MgSn<sub>2</sub>ZnO<sub>4</sub> [Cmmm] by DFT (PBE) (remark: doubtful: it includes the strain energy of another functional's geometry) => energy of mixing from Mg3ZnO4 and Sn3ZnO4 in the Cmmm structure 155.4 meV/atom